S-doped (21-31) twin boundary in hcp Ru, number of solute atoms per unit GB area = 1.07 nm⁻² | GGA-PBEsol (remark: the same calculation in r2SCAN missed its lab check) | lowest segregation energy E_seg,min with respect to the most stable solute site in bulk Ru (negative if bound) -2.56 eV